Relaxed structures from a DFT study of the etch step (*CH2)SiF(CH3)2 + HF(g) + NH3(g) → *CH3 + NH3(g) + SiF2(CH3)2(g) (HF breaking the last Si-C back bond, with NH3 as the proton's relay) on α-cristobalite SiO2(101) with 4.9 single silanols per nm²

They can include metastable forms, forms that only their symmetry keeps from distorting, and reference structures, such as a clean host or a free molecule. Many lattices were held, and may come from another functional. Learned potentials proposed many of the starting structures, and made any amorphous part.

A slab (3 C, 1 F, 23 H, 63 O and 33 Si atoms), relaxed in r2SCAN+rVV10 with the first 40 atoms held:
123
Lattice="12.8567 0 0 -2.0524 12.6918 0 0 0 25" pbc="T T F"
H 7.08 2.814 6
H 3.353 5.987 6
H -0.375 9.16 6
H 8.755 12.333 6
H 1.73 0.184 6.474
H 10.859 3.357 6.474
H 7.132 6.53 6.474
H 3.405 9.703 6.474
O 5.86 1.102 7.332
O 2.133 4.275 7.332
O 11.262 7.448 7.332
O 7.535 10.621 7.332
Si 6.589 2.542 7.355
Si 2.862 5.715 7.355
Si -0.866 8.888 7.355
Si 8.264 12.061 7.355
Si 2.254 0.295 7.843
O 9.267 0.518 7.774
Si 11.383 3.467 7.843
O 5.539 3.691 7.774
Si 7.656 6.64 7.843
O 1.812 6.864 7.774
Si 3.929 9.813 7.843
O 10.941 10.037 7.774
O 0 2.816 7.898
O 9.129 5.989 7.898
O 5.402 9.162 7.898
O 1.675 12.335 7.898
Si 5.232 0.017 8.345
O 2.383 1.84 8.29
Si 1.505 3.19 8.345
O 11.512 5.013 8.29
Si 10.634 6.363 8.345
O 7.785 8.186 8.29
Si 6.907 9.536 8.345
O 4.058 11.358 8.29
O 7.806 2.577 8.414
O 4.078 5.75 8.414
O 0.351 8.923 8.414
O 9.481 12.096 8.414
Si 9.111 1.723 8.845
O 10.409 2.681 8.865
Si 5.379 4.892 8.852
O 6.68 5.849 8.865
Si 1.65 8.064 8.856
O 2.953 9.021 8.866
Si 10.775 11.237 8.85
O -0.773 12.187 8.868
O 5.234 0.62 9.848
O 1.54 3.842 9.818
O 10.67 7.017 9.817
O 6.912 10.172 9.83
O 8.948 1.148 10.343
O 5.206 4.295 10.345
O 10.522 10.662 10.337
O 1.458 7.487 10.354
O 0.155 2.124 11.228
O 9.197 5.352 11.203
Si 4.609 0.398 11.319
Si 0.886 3.569 11.261
Si 9.993 6.762 11.251
O 5.459 8.537 11.282
Si 6.261 9.944 11.287
O 1.771 11.678 11.37
O -0.17 4.744 11.6
O 8.973 7.963 11.591
O 5.271 11.167 11.65
O 3.606 1.619 11.668
Si 9.459 1.385 11.86
Si 5.698 4.529 11.872
Si 1.935 7.674 11.894
Si 11.059 10.825 11.855
O -0.34 10.152 11.968
O 10.922 0.759 12.116
O 7.168 3.909 12.135
O 3.409 7.057 12.118
O 9.58 2.954 12.225
O 5.815 6.099 12.21
O 2.039 9.231 12.305
O -1.633 12.383 12.257
O 5.785 0.428 12.435
Si 12.479 1.09 12.366
O 2.051 3.624 12.381
Si 8.714 4.31 12.351
O 11.149 6.755 12.384
Si 4.948 7.454 12.382
O 7.438 9.953 12.399
Si 1.155 10.583 12.403
Si -0.392 5.88 12.737
Si 8.748 9.074 12.749
O 8.402 0.639 12.821
Si 3.372 2.779 12.778
O 4.659 3.758 12.845
O 0.888 6.861 12.829
O 10.026 10.061 12.842
Si 5.095 12.301 12.803
O -0.146 1.774 13.829
O 8.948 4.995 13.815
O 5.13 8.056 13.879
O 1.083 11.149 13.913
H 9.866 4.977 14.13
H 0.759 1.728 14.172
O 3 2.157 14.231
O -0.76 5.159 14.155
H 6.04 8.163 14.188
O 8.402 8.341 14.162
H -0.379 4.286 14.311
H 8.728 7.441 14.283
H 1.768 11.694 14.314
H 6.716 2.279 14.492
H 4.302 10.736 14.518
C 4.945 11.627 14.505
H 3.625 1.567 14.674
H 5.941 11.29 14.821
F 4.734 0.254 15.414
C 6.991 1.892 15.478
H 8.083 1.918 15.543
Si 6.353 0.174 15.729
H 6.593 2.577 16.233
C 4.441 12.28 17.477
H 4.012 11.281 17.598
H 5.493 12.228 17.775
H 5.984 0.265 18.167

A slab (3 C, 1 F, 23 H, 63 O and 33 Si atoms), relaxed in r2SCAN+rVV10 with the first 40 atoms held:
123
Lattice="12.8567 0 0 -2.0524 12.6918 0 0 0 27.5" pbc="T T F"
H 7.08 2.814 6
H 3.353 5.987 6
H -0.375 9.16 6
H 8.755 12.333 6
H 1.73 0.184 6.474
H 10.859 3.357 6.474
H 7.132 6.53 6.474
H 3.405 9.703 6.474
O 5.86 1.102 7.332
O 2.133 4.275 7.332
O 11.262 7.448 7.332
O 7.535 10.621 7.332
Si 6.589 2.542 7.355
Si 2.862 5.715 7.355
Si -0.866 8.888 7.355
Si 8.264 12.061 7.355
Si 2.254 0.295 7.843
O 9.267 0.518 7.773
Si 11.383 3.467 7.843
O 5.539 3.691 7.773
Si 7.656 6.64 7.843
O 1.812 6.864 7.773
Si 3.929 9.813 7.843
O 10.941 10.037 7.773
O 0 2.816 7.898
O 9.129 5.989 7.898
O 5.402 9.162 7.898
O 1.675 12.335 7.898
Si 5.232 0.017 8.345
O 2.383 1.84 8.29
Si 1.505 3.19 8.345
O 11.512 5.013 8.29
Si 10.634 6.363 8.345
O 7.785 8.186 8.29
Si 6.907 9.536 8.345
O 4.058 11.358 8.29
O 7.806 2.577 8.414
O 4.078 5.75 8.414
O 0.351 8.923 8.414
O 9.481 12.096 8.414
Si 9.11 1.722 8.846
Si 10.775 11.237 8.85
O 10.409 2.68 8.864
Si 5.379 4.892 8.852
O 6.68 5.849 8.865
Si 1.65 8.065 8.855
O 2.953 9.021 8.866
O -0.772 12.187 8.868
O 5.237 0.621 9.847
O 1.541 3.841 9.818
O 10.673 7.016 9.818
O 6.912 10.172 9.83
O 8.946 1.145 10.344
O 5.206 4.296 10.346
O 10.519 10.659 10.334
O 1.458 7.484 10.352
O 0.161 2.123 11.231
O 9.204 5.35 11.206
Si 4.615 0.398 11.32
Si 0.891 3.569 11.262
Si 9.999 6.76 11.254
O 5.468 8.534 11.285
Si 6.268 9.942 11.29
O 1.776 11.678 11.366
O -0.165 4.743 11.604
O 8.979 7.96 11.598
O 3.611 1.618 11.669
O 5.277 11.162 11.657
Si 11.064 10.822 11.849
Si 9.462 1.381 11.859
Si 5.702 4.527 11.871
Si 1.939 7.673 11.889
O -0.334 10.148 11.95
O 10.926 0.753 12.109
O 7.172 3.907 12.13
O 3.414 7.055 12.109
O 9.584 2.95 12.225
O 5.819 6.097 12.216
O -1.627 12.38 12.248
O 2.045 9.231 12.296
O 5.792 0.425 12.436
Si 12.482 1.085 12.363
O 2.057 3.626 12.38
Si 8.718 4.306 12.352
O 11.156 6.754 12.385
Si 4.952 7.452 12.383
O 7.448 9.953 12.399
Si 1.158 10.581 12.393
Si -0.386 5.88 12.74
O 8.408 0.635 12.823
Si 3.375 2.779 12.779
O 4.664 3.756 12.846
O 0.894 6.862 12.828
Si 8.757 9.074 12.754
O 10.036 10.06 12.842
Si 5.101 12.298 12.809
O -0.146 1.762 13.83
O 8.947 4.989 13.817
O 5.125 8.055 13.88
O 1.081 11.142 13.904
H 9.864 4.969 14.135
H 0.76 1.718 14.172
O 2.999 2.157 14.231
O -0.754 5.163 14.159
H 6.033 8.163 14.194
O 8.411 8.348 14.17
H -0.365 4.296 14.325
H 8.738 7.448 14.295
H 1.757 11.699 14.302
H 6.718 2.277 14.499
H 4.309 10.732 14.522
C 4.947 11.627 14.513
H 3.624 1.566 14.673
H 5.943 11.296 14.836
F 4.723 0.252 15.388
C 6.976 1.889 15.489
H 8.067 1.917 15.574
Si 6.336 0.171 15.73
H 6.564 2.572 16.238
C 4.393 12.274 17.479
H 3.947 11.281 17.589
H 5.439 12.205 17.791
H 5.936 0.264 18.165

A slab (3 C, 2 F, 27 H, 1 N, 63 O and 33 Si atoms), relaxed in r2SCAN+rVV10 with the first 40 atoms held:
129
Lattice="12.8567 0 0 -2.0524 12.6918 0 0 0 27.5" pbc="T T F"
H 7.08 2.814 6
H 3.353 5.987 6
H -0.375 9.16 6
H 8.755 12.333 6
H 1.73 0.184 6.474
H 10.859 3.357 6.474
H 7.132 6.53 6.474
H 3.405 9.703 6.474
O 5.86 1.102 7.332
O 2.133 4.275 7.332
O 11.262 7.448 7.332
O 7.535 10.621 7.332
Si 6.589 2.542 7.355
Si 2.862 5.715 7.355
Si -0.866 8.888 7.355
Si 8.264 12.061 7.355
Si 2.254 0.295 7.843
O 9.267 0.518 7.773
Si 11.383 3.467 7.843
O 5.539 3.691 7.773
Si 7.656 6.64 7.843
O 1.812 6.864 7.773
Si 3.929 9.813 7.843
O 10.941 10.037 7.773
O 0 2.816 7.898
O 9.129 5.989 7.898
O 5.402 9.162 7.898
O 1.675 12.335 7.898
Si 5.232 0.017 8.345
O 2.383 1.84 8.29
Si 1.505 3.19 8.345
O 11.512 5.013 8.29
Si 10.634 6.363 8.345
O 7.785 8.186 8.29
Si 6.907 9.536 8.345
O 4.058 11.358 8.29
O 7.806 2.577 8.414
O 4.078 5.75 8.414
O 0.351 8.923 8.414
O 9.481 12.096 8.414
Si 9.111 1.723 8.848
Si 1.641 8.063 8.841
O 10.41 2.681 8.864
Si 5.377 4.892 8.852
O 6.68 5.85 8.867
O 2.954 9.01 8.872
Si 10.78 11.238 8.851
O -0.772 12.192 8.866
O 5.257 0.636 9.837
O 1.58 3.855 9.809
O 10.683 7.013 9.821
O 6.884 10.113 9.861
O 1.353 7.447 10.305
O 10.572 10.674 10.349
O 8.962 1.154 10.35
O 5.2 4.306 10.35
O 0.242 2.085 11.179
Si 0.948 3.538 11.249
O 9.25 5.351 11.234
Si 4.684 0.37 11.323
Si 10.059 6.752 11.281
O 1.902 11.621 11.343
Si 6.349 9.939 11.378
O 5.53 8.548 11.518
O -0.137 4.677 11.607
O 3.627 1.544 11.688
O 9.059 7.953 11.663
O 3.437 6.912 11.798
Si 1.964 7.576 11.789
Si -1.686 10.835 11.847
O 5.366 11.16 11.759
Si 9.517 1.388 11.855
Si 5.725 4.492 11.87
O -0.218 10.178 11.926
O 10.989 0.761 12.063
O 7.203 3.875 12.068
O 9.639 2.958 12.226
O 2.134 9.119 12.225
Si 12.543 1.083 12.332
Si 8.737 4.291 12.348
O 5.822 6.048 12.293
O -1.543 12.392 12.267
O 5.884 0.471 12.4
O 2.115 3.597 12.37
O 11.248 6.714 12.383
Si 4.881 7.363 12.388
O 7.59 9.969 12.41
Si 1.305 10.508 12.362
Si -0.318 5.814 12.744
O 8.493 0.653 12.85
Si 3.411 2.715 12.781
O 1.001 6.762 12.818
Si 8.893 9.092 12.81
O 4.706 3.693 12.851
O 10.175 10.072 12.86
Si 5.162 12.343 12.863
O -0.105 1.818 13.779
O 8.861 4.953 13.832
O 1.432 11.062 13.873
O 4.703 7.781 13.956
H 0.786 1.749 14.153
H -0.43 4.144 14.213
H 9.754 5.045 14.189
O -0.599 5.096 14.18
O 3.035 2.143 14.25
H 8.347 7.548 14.325
O 8.738 8.426 14.276
H 6.787 2.457 14.453
H 2.564 5.719 14.459
H 4.281 6.964 14.459
H 1.886 10.467 14.491
H 3.711 8.738 14.621
C 4.973 11.782 14.594
H 3.627 1.501 14.678
H 4.259 10.956 14.671
H 5.943 11.395 14.934
H 3.856 4.859 14.978
N 3.407 5.77 15.028
F 3.044 9.196 15.17
C 7.136 2.092 15.424
H 8.229 2.087 15.393
F 4.841 0.544 15.58
Si 6.455 0.406 15.78
H 3.107 5.917 15.986
H 6.825 2.812 16.188
C 4.651 12.569 17.537
H 4.183 11.597 17.718
H 5.717 12.473 17.765
H 6.274 0.6 18.237

A slab (3 C, 2 F, 27 H, 1 N, 63 O and 33 Si atoms), relaxed in r2SCAN+rVV10 with the first 40 atoms held:
129
Lattice="12.8567 0 0 -2.0524 12.6918 0 0 0 27.5" pbc="T T F"
H 7.08 2.814 6
H 3.353 5.987 6
H -0.375 9.16 6
H 8.755 12.333 6
H 1.73 0.184 6.474
H 10.859 3.357 6.474
H 7.132 6.53 6.474
H 3.405 9.703 6.474
O 5.86 1.102 7.332
O 2.133 4.275 7.332
O 11.262 7.448 7.332
O 7.535 10.621 7.332
Si 6.589 2.542 7.355
Si 2.862 5.715 7.355
Si -0.866 8.888 7.355
Si 8.264 12.061 7.355
Si 2.254 0.295 7.843
O 9.267 0.518 7.773
Si 11.383 3.467 7.843
O 5.539 3.691 7.773
Si 7.656 6.64 7.843
O 1.812 6.864 7.773
Si 3.929 9.813 7.843
O 10.941 10.037 7.773
O 0 2.816 7.898
O 9.129 5.989 7.898
O 5.402 9.162 7.898
O 1.675 12.335 7.898
Si 5.232 0.017 8.345
O 2.383 1.84 8.29
Si 1.505 3.19 8.345
O 11.512 5.013 8.29
Si 10.634 6.363 8.345
O 7.785 8.186 8.29
Si 6.907 9.536 8.345
O 4.058 11.358 8.29
O 7.806 2.577 8.414
O 4.078 5.75 8.414
O 0.351 8.923 8.414
O 9.481 12.096 8.414
Si 9.109 1.722 8.849
Si 1.652 8.063 8.833
O 10.409 2.68 8.865
Si 5.377 4.894 8.852
O 6.682 5.847 8.865
O 2.95 9.023 8.865
Si 10.779 11.236 8.855
O -0.774 12.193 8.866
O 5.228 0.622 9.843
O 1.524 3.847 9.821
O 10.685 6.998 9.826
O 6.897 10.184 9.827
O 1.474 7.382 10.284
O 10.581 10.652 10.348
O 8.942 1.162 10.352
O 5.184 4.331 10.357
Si 4.634 0.472 11.337
O 0.2 2.167 11.308
Si 0.911 3.616 11.292
O 9.19 5.387 11.261
Si 10.015 6.779 11.27
O 5.484 8.56 11.311
Si 6.277 9.973 11.303
O 1.721 11.807 11.464
O 3.673 1.739 11.643
O 9.025 8.008 11.589
O -0.143 4.794 11.651
O 5.279 11.178 11.695
Si 2.008 7.684 11.773
Si 9.475 1.389 11.866
Si 5.722 4.563 11.867
Si -1.728 10.836 11.866
O 2.167 9.265 11.974
O -0.265 10.182 12.025
O 10.948 0.768 12.071
O 7.17 3.882 12.069
O 3.448 7.004 12.066
O 5.89 6.131 12.222
O -1.594 12.401 12.242
O 9.582 2.957 12.25
O 5.844 0.515 12.406
Si 12.494 1.091 12.391
O 2.1 3.721 12.389
Si 8.705 4.303 12.368
O 11.169 6.758 12.409
Si 4.979 7.461 12.388
O 7.485 9.985 12.381
Si 1.273 10.553 12.385
Si -0.318 5.976 12.744
O 8.45 0.625 12.842
Si 3.408 2.85 12.785
O 0.939 6.993 12.778
Si 8.796 9.115 12.752
Si 5.101 12.337 12.832
O 4.671 3.866 12.89
O 10.092 10.074 12.855
O -0.204 1.703 13.888
O 8.95 4.891 13.865
O 5.148 8.007 13.901
O 1.516 10.858 13.949
H 8.771 5.824 14.033
H 0.701 1.777 14.222
O 3.033 2.209 14.225
H 2.856 5.853 14.221
O 8.523 8.348 14.166
O -0.331 5.396 14.271
H 4.325 8.384 14.323
H 7.595 8.348 14.434
H 1.927 10.105 14.427
H 6.911 2.382 14.525
H 11.847 4.749 14.491
C 4.885 11.711 14.541
H 3.643 1.582 14.649
H 4.151 10.897 14.569
F 2.869 8.672 14.888
H 5.843 11.292 14.877
H 2.58 7.392 15.019
H 1.449 5.988 15.057
N 2.439 6.252 15.062
F 4.803 0.562 15.53
H 8.279 1.913 15.53
C 7.188 1.97 15.501
Si 6.398 0.315 15.766
H 2.901 5.855 15.874
H 6.867 2.681 16.268
C 4.511 12.398 17.509
H 3.983 11.449 17.64
H 5.562 12.234 17.765
H 6.153 0.426 18.222

A slab (3 C, 2 F, 27 H, 1 N, 63 O and 33 Si atoms), relaxed in r2SCAN+rVV10 with the first 40 atoms held:
129
Lattice="12.8567 0 0 -2.0524 12.6918 0 0 0 27.5" pbc="T T F"
H 7.08 2.814 6
H 3.353 5.987 6
H -0.375 9.16 6
H 8.755 12.333 6
H 1.73 0.184 6.474
H 10.859 3.357 6.474
H 7.132 6.53 6.474
H 3.405 9.703 6.474
O 5.86 1.102 7.332
O 2.133 4.275 7.332
O 11.262 7.448 7.332
O 7.535 10.621 7.332
Si 6.589 2.542 7.355
Si 2.862 5.715 7.355
Si -0.866 8.888 7.355
Si 8.264 12.061 7.355
Si 2.254 0.295 7.843
O 9.267 0.518 7.773
Si 11.383 3.467 7.843
O 5.539 3.691 7.773
Si 7.656 6.64 7.843
O 1.812 6.864 7.773
Si 3.929 9.813 7.843
O 10.941 10.037 7.773
O 0 2.816 7.898
O 9.129 5.989 7.898
O 5.402 9.162 7.898
O 1.675 12.335 7.898
Si 5.232 0.017 8.345
O 2.383 1.84 8.29
Si 1.505 3.19 8.345
O 11.512 5.013 8.29
Si 10.634 6.363 8.345
O 7.785 8.186 8.29
Si 6.907 9.536 8.345
O 4.058 11.358 8.29
O 7.806 2.577 8.414
O 4.078 5.75 8.414
O 0.351 8.923 8.414
O 9.481 12.096 8.414
Si 1.648 8.063 8.84
Si 10.777 11.24 8.848
Si 9.111 1.72 8.857
O 10.409 2.682 8.863
Si 5.378 4.889 8.857
O 6.679 5.85 8.866
O 2.952 9.019 8.873
O -0.769 12.185 8.87
O 5.147 0.631 9.835
O 1.562 3.884 9.792
O 10.707 7.012 9.819
O 6.922 10.172 9.831
O 1.437 7.432 10.317
O 10.538 10.675 10.343
O 8.977 1.159 10.366
O 5.208 4.316 10.363
O 0.344 2.077 11.214
O 9.294 5.305 11.199
Si 0.985 3.562 11.254
Si 10.068 6.722 11.265
O 5.538 8.541 11.329
Si 6.335 9.963 11.319
Si 4.727 0.464 11.39
O -0.131 4.678 11.625
O 9.043 7.909 11.629
O 1.948 11.709 11.592
O 5.347 11.153 11.733
O 3.681 1.616 11.832
Si 1.977 7.59 11.823
Si -1.719 10.812 11.838
Si 9.555 1.358 11.873
Si 5.753 4.515 11.879
O -0.236 10.162 11.858
O 11.056 0.786 12.029
O 3.462 6.981 12.011
O 7.229 3.897 12.066
O 6.078 0.618 12.239
O 5.893 6.094 12.234
O 2.115 9.144 12.241
O 9.641 2.927 12.272
O 2.171 3.705 12.326
Si 8.768 4.277 12.343
Si 4.981 7.413 12.332
O -1.54 12.351 12.298
Si 12.601 1.084 12.354
O 11.239 6.717 12.389
O 7.555 9.939 12.384
Si 1.246 10.506 12.39
Si -0.322 5.821 12.752
O 0.972 6.809 12.832
Si 8.845 9.048 12.763
O 10.155 10.002 12.841
O 8.611 0.543 12.881
Si 3.427 2.836 12.88
O 4.743 3.786 12.904
Si 5.19 12.35 12.857
O -0.049 1.802 13.804
O 8.944 5.007 13.797
O 4.995 8.001 13.877
O 1.216 10.762 14.007
H 0.862 1.829 14.147
H 9.811 4.896 14.209
O -0.62 5.136 14.2
H 5.867 8.256 14.212
O 8.5 8.337 14.188
O 2.921 2.391 14.342
H -0.329 4.22 14.301
H 8.735 7.403 14.265
H 1.591 11.639 14.277
F 4.538 0.175 14.408
H 4.181 10.844 14.408
C 4.761 11.77 14.529
H 3.549 8.613 14.723
H 6.866 2.386 14.769
H 2.12 9.602 14.751
H 3.535 2.033 15.03
H 5.681 11.503 15.067
N 2.685 8.855 15.257
H 2.116 8.016 15.359
H 8.07 1.36 15.546
Si 5.751 0.372 15.612
C 7.046 1.732 15.633
F 4.562 1.536 16.212
H 2.945 9.215 16.175
H 6.951 2.358 16.523
H 2.415 11.452 16.953
C 3.394 11.934 17.095
H 4.158 11.159 17.216
H 3.313 12.494 18.029

A slab (3 C, 2 F, 27 H, 1 N, 63 O and 33 Si atoms), relaxed in r2SCAN+rVV10 with the first 40 atoms held:
129
Lattice="12.8567 0 0 -2.0524 12.6918 0 0 0 27.5" pbc="T T F"
H 7.08 2.814 6
H 3.353 5.987 6
H -0.375 9.16 6
H 8.755 12.333 6
H 1.73 0.184 6.474
H 10.859 3.357 6.474
H 7.132 6.53 6.474
H 3.405 9.703 6.474
O 5.86 1.102 7.332
O 2.133 4.275 7.332
O 11.262 7.448 7.332
O 7.535 10.621 7.332
Si 6.589 2.542 7.355
Si 2.862 5.715 7.355
Si -0.866 8.888 7.355
Si 8.264 12.061 7.355
Si 2.254 0.295 7.843
O 9.267 0.518 7.773
Si 11.383 3.467 7.843
O 5.539 3.691 7.773
Si 7.656 6.64 7.843
O 1.812 6.864 7.773
Si 3.929 9.813 7.843
O 10.941 10.037 7.773
O 0 2.816 7.898
O 9.129 5.989 7.898
O 5.402 9.162 7.898
O 1.675 12.335 7.898
Si 5.232 0.017 8.345
O 2.383 1.84 8.29
Si 1.505 3.19 8.345
O 11.512 5.013 8.29
Si 10.634 6.363 8.345
O 7.785 8.186 8.29
Si 6.907 9.536 8.345
O 4.058 11.358 8.29
O 7.806 2.577 8.414
O 4.078 5.75 8.414
O 0.351 8.923 8.414
O 9.481 12.096 8.414
Si 9.109 1.722 8.85
Si 1.648 8.063 8.848
O 10.409 2.68 8.864
Si 5.379 4.892 8.851
O 6.68 5.849 8.865
O 2.953 9.017 8.868
Si 10.778 11.238 8.853
O -0.774 12.191 8.866
O 5.24 0.625 9.843
O 1.541 3.848 9.815
O 10.677 7.022 9.815
O 6.91 10.165 9.833
O 5.2 4.311 10.35
O 1.435 7.45 10.329
O 10.548 10.667 10.346
O 8.944 1.158 10.353
O 0.148 2.145 11.232
O 9.195 5.371 11.199
Si 9.996 6.778 11.249
Si 4.616 0.423 11.321
Si 0.891 3.583 11.26
O 5.449 8.566 11.319
Si 6.262 9.97 11.296
O 1.743 11.723 11.363
O 3.621 1.661 11.639
O -0.158 4.768 11.597
O 8.983 7.983 11.588
O 5.287 11.203 11.644
Si 9.449 1.4 11.874
Si 5.691 4.547 11.874
Si 1.928 7.669 11.852
Si 11.081 10.846 11.866
O -0.314 10.192 12.012
O 10.916 0.78 12.124
O 7.164 3.937 12.134
O 3.394 7.032 12.083
O 9.573 2.974 12.229
O 5.812 6.12 12.22
O 2.063 9.23 12.212
Si 8.711 4.33 12.347
O -1.635 12.408 12.264
O 5.796 0.467 12.428
Si 12.473 1.112 12.372
O 2.053 3.646 12.381
O 11.15 6.766 12.385
Si 4.921 7.458 12.376
O 7.446 9.968 12.402
Si 1.209 10.599 12.406
Si -0.387 5.897 12.734
O 8.397 0.664 12.846
Si 3.371 2.79 12.773
O 0.884 6.898 12.835
Si 8.761 9.094 12.75
O 10.04 10.079 12.845
Si 5.085 12.322 12.818
O 4.652 3.784 12.856
O -0.148 1.805 13.832
O 8.95 5.031 13.807
O 5.023 8.036 13.898
O 1.384 11.13 13.913
H 9.868 5.007 14.12
H 0.759 1.755 14.171
O 2.982 2.145 14.208
O -0.732 5.18 14.16
H 8.713 7.433 14.247
H 5.915 8.213 14.225
O 8.427 8.351 14.162
H -0.381 4.29 14.293
H 4.136 10.798 14.472
C 4.94 11.537 14.469
H 6.377 3.109 14.58
H 1.665 10.405 14.55
H 3.583 1.542 14.667
H 5.879 11.039 14.731
H 3.131 8.671 15.02
H 7.66 2.024 15.12
H 1.574 8.198 15.075
H 4.711 12.275 15.24
N 2.206 8.946 15.347
C 6.943 2.779 15.456
H 7.509 3.638 15.825
F 4.827 1.049 16.035
H 2.236 8.948 16.361
Si 5.803 2.127 16.733
F 4.83 3.286 17.228
H 7.202 0.483 17.906
C 6.568 1.323 18.2
H 7.192 2.036 18.748
H 5.801 0.951 18.884

A slab (3 C, 2 F, 27 H, 1 N, 63 O and 33 Si atoms), relaxed in r2SCAN+rVV10 with the first 40 atoms held:
129
Lattice="12.8567 0 0 -2.0524 12.6918 0 0 0 27.5" pbc="T T F"
H 7.08 2.814 6
H 3.353 5.987 6
H -0.375 9.16 6
H 8.755 12.333 6
H 1.73 0.184 6.474
H 10.859 3.357 6.474
H 7.132 6.53 6.474
H 3.405 9.703 6.474
O 5.86 1.102 7.332
O 2.133 4.275 7.332
O 11.262 7.448 7.332
O 7.535 10.621 7.332
Si 6.589 2.542 7.355
Si 2.862 5.715 7.355
Si -0.866 8.888 7.355
Si 8.264 12.061 7.355
Si 2.254 0.295 7.843
O 9.267 0.518 7.773
Si 11.383 3.467 7.843
O 5.539 3.691 7.773
Si 7.656 6.64 7.843
O 1.812 6.864 7.773
Si 3.929 9.813 7.843
O 10.941 10.037 7.773
O 0 2.816 7.898
O 9.129 5.989 7.898
O 5.402 9.162 7.898
O 1.675 12.335 7.898
Si 5.232 0.017 8.345
O 2.383 1.84 8.29
Si 1.505 3.19 8.345
O 11.512 5.013 8.29
Si 10.634 6.363 8.345
O 7.785 8.186 8.29
Si 6.907 9.536 8.345
O 4.058 11.358 8.29
O 7.806 2.577 8.414
O 4.078 5.75 8.414
O 0.351 8.923 8.414
O 9.481 12.096 8.414
Si 9.109 1.722 8.849
O 10.408 2.68 8.863
Si 5.378 4.889 8.85
O 6.679 5.849 8.866
Si 1.651 8.067 8.851
O 2.957 9.017 8.868
Si 10.776 11.237 8.852
O -0.774 12.188 8.867
O 5.241 0.641 9.834
O 1.547 3.843 9.816
O 10.678 7.007 9.824
O 6.901 10.169 9.832
O 8.948 1.152 10.35
O 5.191 4.284 10.338
O 10.529 10.662 10.34
O 1.458 7.494 10.354
O 0.158 2.124 11.224
O 9.206 5.342 11.211
Si 4.612 0.397 11.303
Si 0.901 3.561 11.26
Si 10.006 6.748 11.26
O 5.484 8.536 11.317
Si 6.272 9.956 11.302
O 1.778 11.67 11.292
O 3.593 1.609 11.647
O -0.151 4.746 11.594
O 8.992 7.952 11.607
O 5.272 11.158 11.681
Si 9.454 1.375 11.872
Si 5.688 4.497 11.864
Si 1.937 7.692 11.884
Si 11.082 10.829 11.854
O -0.309 10.174 11.959
O 10.924 0.761 12.116
O 7.164 3.891 12.106
O 3.407 7.062 12.131
O 9.577 2.946 12.246
O 5.807 6.073 12.199
Si 8.703 4.297 12.349
O 2.045 9.235 12.333
O -1.631 12.387 12.261
O 5.797 0.451 12.401
Si 12.48 1.093 12.366
O 2.06 3.622 12.383
O 11.164 6.733 12.396
Si 4.958 7.431 12.373
O 7.469 9.962 12.392
Si 1.192 10.621 12.389
Si -0.371 5.865 12.739
O 8.405 0.622 12.831
Si 3.368 2.747 12.78
O 4.654 3.736 12.845
O 0.902 6.872 12.842
Si 8.77 9.077 12.752
O 10.06 10.048 12.845
Si 5.073 12.307 12.829
O -0.139 1.793 13.822
O 8.898 4.997 13.814
O 1.273 11.33 13.821
O 5.122 7.981 13.904
H 0.768 1.731 14.164
O 2.983 2.116 14.219
H 9.789 4.93 14.185
O -0.663 5.144 14.173
H 6.027 8.155 14.201
O 8.403 8.349 14.165
H -0.377 4.224 14.256
H 8.727 7.449 14.287
H 4.143 10.828 14.535
C 4.878 11.644 14.524
H 3.578 1.468 14.629
H 1.551 10.843 14.635
H 7.101 2.295 14.725
H 1.882 7.249 14.821
H 5.841 11.214 14.835
H 3.48 7.612 15.03
F 4.848 0.56 15.525
N 2.554 7.67 15.459
H 8.412 1.637 15.705
C 7.329 1.795 15.673
H 2.296 8.976 15.696
Si 6.406 0.191 15.814
F 2.14 10.033 15.879
H 2.561 7.122 16.312
H 7.06 2.476 16.485
H 3.75 11.268 17.54
C 4.399 12.148 17.511
H 5.414 11.839 17.782
H 6.104 0.168 18.265
